DFT results

When interstitial helium in Pd2 Si1 (P-62m, no. 189) (He partial pressure 1 bar, compound phases not considered) is calculated with PBEsol on rescaled r2SCAN geometries (remark: not checked against measurements), the base-10 logarithm of the solid solubility of helium at 100 °C in atoms per matrix atom is -42.0, the base-10 logarithm of the solid solubility of helium at 400 °C in atoms per matrix atom is -26.2 and the base-10 logarithm of the solid solubility of helium at 800 °C in atoms per matrix atom is -18.9.

When Mo3 Si1 (Pm-3n, no. 223) (Cr3Si structure, sheared on the (011) plane in the [100] direction, all other stresses zero) is calculated with DFT (r2SCAN) (remark: past the first instability in r2SCAN), the relative volume change at 28% shear strain is 3.0 %, the relative volume change at 29.7% shear strain is 3.3 %, the relative volume change at 31.5% shear strain is 3.7 % and the relative volume change at 35% shear strain is 4.5 %.

When a single Hf adatom at a square-microfacet (A-type) step on the Ir(111) surface is calculated with r2SCAN+rVV10, the nearest-neighbour distance to Ir at the foot of the step is 2.57 angstrom, the q_Bader at the step foot is 1.67 e and the magnitude of the Hirshfeld-partitioned spin moment at the step foot is 0.00 Bohr magnetons.

We ran r2SCAN+rVV10//rev-vdW-DF2 on the transfer of one fluorine atom from IrF6* to the surface, leaving IrF5*, on H-modified IrAl(110) (Al/Ir-terminated, 7.8 preadsorbed H/nm²) (surface cell area 1.02 nm²) (remark: the same calculation in rev-vdW-DF2 missed its lab check on clean surfaces' barriers; the layer rearranges into a higher form than its reference, and a lower one may exist) and found that its ETS − E(gas-phase reactant) is -4.52 eV.

When a loss peak (mostly the free N-H stretch of hydrogen-bonded NH2 bonded to Hf and Si) in the infrared difference spectrum (after less before, reacting groups only, field normal to the surface, 20 cm-1 line width) of the step N-HfCl2(NH2)* + NH3 → N-HfCl(NH2)2* + HCl (earlier: HfCl4 binds at N-H and loses Cl as HCl, then NH3 replaces the grafted group's Cl with NH2, releasing HCl) on β-Si3N4(0001) with NH2 and NH coverages of 6.0 and 6.0 nm⁻² (cell area 1.5 nm²) is calculated with r2SCAN+rVV10 (remark: such values missed their lab check in r2SCAN+rVV10; the product may have lower forms), the band position (harmonic approximation) is 3445 cm⁻¹.

We ran rev-vdW-DF2//r2SCAN+rVV10 on HBr adsorbed on α-cristobalite SiO2(101) with 4.9 NH2 per nm² (coverage 0.61 per nm², intact) (remark: not checked against measurements; the surface is metastable, as it has a lower form; at best metastable, as a reacted form is lower in r2SCAN+rVV10) and found that its binding energy to the surface (negative if bound) is -0.39 eV.

When the wet-etch step in which HF in water breaks the Ge-Si bond of the SiGe cluster model Ge(OH)F2-SiH3 (3 additional explicit water molecules, 1 M etchant, associative mechanism) is calculated with ωB97M-V/SMD//B3LYP-D4 (remark: this method missed its lab check), the Gibbs free energy of the reactant complex relative to the separated reactants at 25 °C is 25.9 kJ/mol, the ΔG(separated reactants → intermediate adduct) at 25 °C is 18.5 kJ/mol, the Gibbs free energy of TS2 (Ge–Si bond cleavage with H transfer) relative to the separated reactants at 25 °C is 193.7 kJ/mol and the product-complex free energy at 25 °C, referenced to the free reactants is 3.2 kJ/mol.

When Zn+W co-substituted rocksalt GaN (cation-site fractions: 12.5% Zn, 4.17% W) (zero pressure, one Ga40Zn6W2N48 SQS) is calculated with r2SCAN+rVV10 (remark: not checked against measurements), the lattice constant a is 4.240 angstrom.

We ran DFT (r2SCAN) on a Si dangling bond (backed by three Si, a centre of the Pb family) with added Br near the interface of SiO2/Si(001) (model 3) (0.9 Å from interface 1 on the Si side) (remark: one site in one model; shallow levels aren't counted; a lower structure may be missing) and found that its stable charge state throughout the Si band gap is 0.00 e.

When a substitutional zinc impurity at the silicon site in C1 N4 Si2 (Aea2, no. 41) is calculated with r2SCAN with HSE06 band edges + a polaron self-interaction correction (remark: such peaks were too low in GaN), the luminescence peak if a centre of charge -1 captures an electron radiatively is 2.66 eV.

We ran DD-RSH-CAM on Ba on Li's site in ferroelectric LiTaO3 (R3c) (remark: this method missed its lab check on levels) and found that its ZPL for capture of a valence-band hole (initial charge state 0) is 5.91 eV, its relaxation energy for hole capture in charge state 0 is 0.81 eV, its avg. phonon energy (h⁺ capture at q = 0) is 89 meV, its S (Huang–Rhys, lower bound) for h⁺ capture at q = 0 is 9.1, its classical energy barrier for hole capture by multiphonon emission at charge 0 is 8.01 eV and its luminescence peak if a centre of charge 0 captures a hole radiatively is 5.10 eV.

When the reaction Si-O + CH3OH → Si-OCH3 + H-O of one molecule with one Si-O bond in Si36O75H6 model of amorphous SiO2 with a 1:6 OH-to-Si ratio (at a representative 1.62 Å Si–O bond, attacked Si coordinated by 4 O, leaving O by 2 Si, Si–O–Si angle 128°, before adsorption of the molecule) is calculated with r2SCAN+rVV10 (remark: the glass is a bond-switching model), the Bader atomic charge Q of the attacked silicon centre is 3.26 e and the partial charge (Bader) on the leaving O is -1.63 e.